Computed values

HSE06 gives the antiperovskite Ca₃SnO(1 1 0) surface (outermost layer half a plane of Ca, subsurface CaSnO, from the bulk band edges) (remark: The ionisation energy lies outside the usual range, so it may be wrong) an E_vac − E_VBM of 1.83 eV. r²SCAN predicts that a (1 1 1)-oriented surface of triclinic AgBiFe₂O₆(O₂) [P1] (outermost layer O, subsurface FeO, from the bulk band edges) has an E_vac − E_VBM of 6.21 eV. r²SCAN gives the tetragonal BeP₂(0 0 1) surface [P4₁2₁2] (outermost layer BeP, subsurface 2 P, from the bulk band edges) an E_vac − E_VBM of 5.50 eV. r2SCAN+rVV10 predicts that the zinc-blende MgSe(2 1 1) surface (outermost layer half a plane of MgSe, subsurface MgSe, from the bulk band edges) has an E_vac − E_VBM of 7.17 eV. HSE06 gives the (10-12) surface of MgSiTeO6 [P-31c] (ending in 2 O over O, from the bulk band edges) an E_vac − E_VBM of 9.35 eV. HSE06 predicts that the monoclinic SnSiO₃(0 0 1) surface [P2/c] (outermost layer half a plane of O, subsurface O, O and Sn₂O, from the bulk band edges) has an E_vac − E_VBM of 6.13 eV. HSE06 predicts that the (100) surface of BiCuS2 [Pnma] (ending in S over S and Bi2Cu2, from the bulk band edges) has an E_vac − E_VBM of 4.44 eV. HSE06 predicts that the (10-2) surface of BiSbTe3 [P21/m] (ending in Te over BiTe, Sb and Te, from the bulk band edges) has an E_vac − E_VBM of 5.29 eV. HSE06 predicts that the γ-Ni₂SiO₄(1 1 1) surface (outermost layer half a plane of Ni, subsurface 4 O, from the bulk band edges) has an E_vac − E_VBM of 5.18 eV. r2SCAN+U gives the (110) surface of Ba2ZrVO6 [I4/mmm] (ending in ZrVO4 over Ba2O2, from the bulk band edges) an E_vac − E_VBM of 5.18 eV. HSE06 predicts that the rhombohedral Mg₃IrO₆(112̄0) surface [R3̄] (outermost layer half a plane of Mg, subsurface O, from the bulk band edges) has an E_vac − E_VBM of 6.90 eV. HSE06 gives the (001) surface of Be2SnGeP4 [I-4] (ending in half a plane of BeSn over 2 P, from the bulk band edges) an E_vac − E_VBM of 4.79 eV.